Simulation summary

CoZnLi2F6 (R3, No. 146) by r²SCAN+U => depth of the opposite-spin VBM below the overall VBM 0.69 eV, CBM offset between the two spin channels 0.32 eV
Tl2SeO4 (Pnma) by r²SCAN shifted to the HSE06 gap => refractive index at 589 nm for light polarized along a 2.04, index of refraction along b at a wavelength of 589 nm 2.03, real part of the refractive index for E ∥ c at 589 nm 2.01; vs experimental value: refractive index 1.9592 (at 589 nm, middle principal value), refractive index 1.9493 (at 589 nm, least principal value)
Al4PtIr3Y2 (P-4m2, No. 115) by DFT-r2SCAN => unscreened Drude plasma frequency ħω_p 4.29 eV, unscreened plasma energy (minimum over polarisation directions) 3.80 eV, energy of the lowest-lying plasmon 17.65 eV, fraction of incident sunlight absorbed by an opaque specimen 41 %, luminous transmittance T_lum for a 10 nm thin film 25 %, width of the hyperbolic region 0.00 eV
Rb2BaSnSe4 (I-42m), 119Sn Mössbauer spectrum by r²SCAN+rVV10 => Sn isomer shift relative to CaSnO3 or SnO2 1.51 mm/s, tin quadrupole splitting Δ 0.05 mm/s, EFG Vzz (Sn) -0.55 ×10²¹ V/m², electric field gradient asymmetry η at the tin nucleus 0.00
Cd2CaBaF8 (Pmmm, No. 47) by DFT-r2SCAN => convex hull distance ΔE_hull 59 meV/atom, cohesive energy (E_coh) 4.40 eV per atom, density 5.22 g/cc
PtBaS2 (Cmcm, No. 63) by r²SCAN + spin-orbit coupling => valence-band spin splitting 0.00 meV, linear-in-k valence-band spin-splitting parameter 0.00 eV Å, conduction-band spin splitting Δc 0.00 meV, spin-splitting coefficient α for conduction electrons 0.00 eV Å
LaRuZn3 (P21/m) by DFT-r2SCAN => mean Bader basin volume V_Bader of La 21.1 Å^3, mean Bader basin volume V_Bader of Ru 21.2 Å^3, mean Bader basin volume V_Bader of Zn 15.8 Å^3
KNiAsO4·H2O (Pmn21, No. 31) by r²SCAN+U => paramagnetic Curie temperature θp -31 K
NbW2Mo3 (Cmmm) by DFT-r2SCAN => elastic stiffness constant C44 108 GPa, elastic stiffness constant C55 159 GPa, elastic stiffness constant C66 103 GPa
cubic BiLi3 by DFT-r2SCAN => enthalpy of formation -0.62 eV per atom; vs experimental value: formation enthalpy -55.5 kcal/mol (298 K)
La2PdAuGe2 (P-6m2) by DFT-r2SCAN => mean Bader basin volume V_Bader of La 22.4 Å^3, mean Bader basin volume V_Bader of Pd 23.5 Å^3, mean Bader basin volume V_Bader of Au 26.7 Å^3, mean Bader basin volume V_Bader of Ge 23.5 Å^3
SnIr5Sc6 (Immm, No. 71) by DFT-r2SCAN => ρ × λ (worst axis) 23.5 ×10⁻¹⁶ Ω m²
SrAsP2 (C2/m, No. 12) by DFT-r2SCAN => EFG Vzz (Sr) 3.65 ×10²¹ V/m², electric field gradient asymmetry η at the strontium nucleus 0.59, absolute value of the nuclear quadrupole coupling constant of strontium 26.9 MHz, highest-frequency Sr NQR line 4.35 MHz, EFG Vzz (As) -17.7 ×10²¹ V/m², electric field gradient asymmetry η at the arsenic nucleus 0.11
GaCu3Pd4 (I4/mmm, No. 139) by DFT-r2SCAN => abs. cross section per particle volume (small sphere in water, 400–700 nm) 20 μm²/μm³, abs. cross section per particle volume (small sphere in water, 700–1350 nm) 4.7 μm²/μm³
Sc6SnSe5 (C2/m) by DFT-r2SCAN => mean Bader basin volume V_Bader of Sc 11.7 Å^3, mean Bader basin volume V_Bader of Sn 35.2 Å^3, mean Bader basin volume V_Bader of Se 29.9 Å^3
BaNiPtGe2 (I-4m2) by DFT-r2SCAN => enthalpy of formation -0.62 eV per atom
InIr3Ti2 (P4/mmm, No. 123) by DFT-r2SCAN => CIE L* 77, redness (a*) 1, b* 0.00, C*ab 1
AuV4GeC2 (P-6m2, No. 187) by DFT-r2SCAN => abs. cross section per particle volume (small sphere in water, 400–700 nm) 16 μm²/μm³, abs. cross section per particle volume (small sphere in water, 700–1350 nm) 4.1 μm²/μm³
Au3AgLa2Ge4 (P-4m2, No. 115) by DFT-r2SCAN => number of 5d electrons per lanthanum atom in filled states 2.1, EF-referenced center of mass of the occupied La 5d partial DOS -2.69 eV, number of 4f electrons per lanthanum atom in filled states 0.2, EF-referenced center of mass of the occupied La 4f partial DOS -1.84 eV, number of 4d electrons per silver atom in filled states 9.7, EF-referenced center of mass of the occupied Ag 4d partial DOS -5.23 eV
Sn4RhFe (I422, No. 97) by DFT-r2SCAN => mean net atomic charge of Fe from Bader analysis 0.09 e, mean net atomic charge of Rh from Bader analysis -0.87 e, mean net atomic charge of Sn from Bader analysis 0.20 e
In3Cu8Mg (R3m, No. 160) by DFT-r2SCAN => orbital-resolved DOS at EF for Cu 3d (eV⁻¹ per Cu atom) 0.11, orbital-resolved DOS at EF for In 5s (eV⁻¹ per In atom) 0.069, orbital-resolved DOS at EF for In 5p (eV⁻¹ per In atom) 0.57
UGeSe (I4/mmm, No. 139) by DFT-r2SCAN => abs. cross section per particle volume (small sphere in water, 400–700 nm) 15 μm²/μm³, abs. cross section per particle volume (small sphere in water, 700–1350 nm) 5.9 μm²/μm³
SnGaEu (P63/mmc, No. 194) by DFT-r2SCAN => number of 5d electrons per europium atom in filled states 1.6, EF-referenced center of mass of the occupied Eu 5d partial DOS -3.27 eV, number of 4f electrons per europium atom in filled states 6.9, EF-referenced center of mass of the occupied Eu 4f partial DOS -0.49 eV, number of 4s electrons per gallium atom in filled states 1.1, EF-referenced center of mass of the occupied Ga 4s partial DOS -6.97 eV
UAgNaSe3 (Cmcm, No. 63) by r²SCAN+rVV10 => enthalpy of formation -1.16 eV per atom
Cu3Ba7 (P63mc, No. 186) by DFT-r2SCAN => magnetization M 0.03 μ_B/atom
NiNb2SeS4 (Cmcm, No. 63) by r²SCAN+rVV10 => volume per atom 20.1 Å^3/atom
Cd2Tb (P6/mmm, No. 191) by DFT-r2SCAN => R(450 nm) 42 %, R(550 nm) 46 %, R(633 nm) 57 %, R(650 nm) 59 %
Al2CS (I-42d) by r²SCAN shifted to the HSE06 gap => long-wavelength refractive index 2.42, ε∞ 5.85, index of refraction n for 589 nm light 2.52, long-wavelength Δn 0.057, Δn at 589 nm 0.066, E_onset (direct absorption, α = 1/μm) 3.70 eV
Ce2KTe6 (Amm2, No. 38) by r²SCAN+rVV10 => volume per atom 34.9 Å^3/atom
MnRb2F4 (I4/mmm, No. 139) by r²SCAN+U => basal-plane hole effective mass 28 m₀
AuKCs2O2 (P42/mnm, No. 136) by r²SCAN+rVV10 => ab-plane effective electron mass 0.71 m₀, electron effective mass along c 0.48 m₀
Al3Ag4MgY2 (P-4m2, No. 115) by DFT-r2SCAN => volume per atom 20.4 Å^3/atom